- Ti4Al3, slab cut parallel to the (0001) plane, approximately 11 Å thick, with Si on the outermost Al sites: GGA-PBEsol total magnetic moment per atom 0.17 μB/atom
- IrB3 (P63/mmc), neutral B vacancy (6-fold site), 32-atom cell: DFT-LDA density of electronic states g(E) within roughly 0.4 eV on either side of the Fermi level 0.381 states/eV per atom
- BaTeO4 (P21/c), (001) surface, 6.8 Å film: LAK VBM depth below vacuum 5.62 eV
- CaZnSi (11-20) surface (P6_3/mmc), t_film = 4.2 Å: SevenNet-0 (machine-learned potential) surface energy per unit area 1.00 J m-2
- CdInSbS (11-20) surface (R3m), t_film = 11.0 Å: r2SCAN meta-GGA VBM depth below vacuum 5.14 eV
- AsP, sheet: HSE06 hybrid DFT VBM depth below vacuum 6.29 eV
- SnGeTe2 (Pm), neutral Ge-on-Sn antisite (site 2 of 2), 32-atom cell, from the pure elements: MS1 (remark: doubtful: it includes the strain energy of another functional's geometry) energy of formation 0.30 eV
- Ca2Ir4ZnGe3 (P-4m2), neutral Ca vacancy, 30-atom cell: BEEF-vdW density of electronic states g(E) within roughly 0.4 eV on either side of the Fermi level 0.358 states/eV per atom
- Sc4InAlN6 (P3m1), point defect P_N (site 1 of 6), 1 of 24 replaced: HSE06 hybrid DFT computed largest energy gap near the Fermi level 1.127 eV, computed HOMO-LUMO gap 1.127 eV
- V2CoGa (P4/mmm), point defect Vac_Ga (q = 0), cell size N_atoms = 32: r2SCAN+rVV10 density of electronic states g(E) within roughly 0.4 eV on either side of the Fermi level 1.042 states/eV per atom
- Ti2MnPt2PdAl2 (P-4m2), point defect Pt_Pd (q = 0), cell size N_atoms = 32: GAM density of electronic states g(E) within roughly 0.4 eV on either side of the Fermi level 0.581 states/eV per atom
- Y4Cu2ZnGa (R-3m), point defect Pb_Ga, 1 of 4 replaced: GGA-PBEsol substitutional energy 0.28 eV
- Ti5Rh4Pd (P4/mmm): GGA-PBEsol density of electronic states g(E) within roughly 0.4 eV on either side of the Fermi level 1.144 states/eV per atom
- NbAu2 (Cmcm): r2SCAN meta-GGA a-axis lattice constant 8.587 Å, length of lattice vector b 5.028 Å, c-axis lattice parameter 4.822 Å, crystallographic density D_x 15.53 g/cm^3, mean nearest-neighbour distance 2.849 Å, shortest nearest-neighbor distance 2.845 Å
- YMoN3 (010) surface (Pmc2_1), t_film = 11.8 Å: r2SCAN meta-GGA VBM depth below vacuum 5.16 eV
- V2O5 (Fdd2), neutral H interstitial, 28-atom cell: SCAN+rVV10 M_tot per cell 1 μB, largest on-site spin moment 0.776 μB
- TaWC2 (P-6m2): r2SCAN+SOC density of electronic states g(E) within roughly 0.2 eV on either side of the Fermi level 0.439 states/eV per atom
- BiSb2Au3F18 (Immm): GGA-PBEsol average nearest-neighbor distance around Bi (CN = 6) 2.218 Å
- La2ZnIn (110) surface (P4/mmm), t_film = 13.3 Å: vdW-DF2 computed electronic band gap 0.00 eV
- UNCl (P4/nmm), point defect C_N, 1 of 8 replaced: OFR2 M_tot per cell 15 μB, largest on-site spin moment 1.913 μB
- CrZn6 (I4/mmm): r2SCAN meta-GGA density of electronic states g(E) within roughly 0.4 eV on either side of the Fermi level 0.340 states/eV per atom, largest on-site spin moment 2.958 μB
- Sr3Lu4O9 (R3), Zr substituting for Lu (site 3 of 4), 1 in 8: r2SCAN+rVV10 substitutional energy 1.07 eV
- Ba2Ga3Ge (P6/mmm): MACE-MPA-0 (machine-learned potential) volume 28.4 A^3/atom
- YAgSe2 (001) surface (P2_12_12_1), t_film = 6.8 Å: r2SCAN meta-GGA VBM depth below vacuum 6.44 eV